9R-BaGeO3 (R-3m) by AM05 (remark: doubtful: it includes the strain energy of another functional's geometry) => energy of formation -2.19 eV/atom
orthorhombic perovskite ScYO3 by TM (remark: doubtful: it includes the strain energy of another functional's geometry) => energy of formation -3.66 eV/atom
Sc4Ni3PtSe14 (R-3m) by mBEEF (remark: doubtful: it includes the strain energy of another functional's geometry) => energy of formation -0.84 eV/atom
Al3B2As5 (Imm2) by PET-OMat-S+D3(BJ) (machine-learned potential) => energy of formation -0.11 eV/atom